Computed values

AlCo8Zr3 (R3m, #160) by DFT (PBE) -> enthalpy of formation -0.33 eV atom⁻¹
FeWB (Fmmm, #69) by DFT (PBE) -> enthalpy of formation -0.14 eV atom⁻¹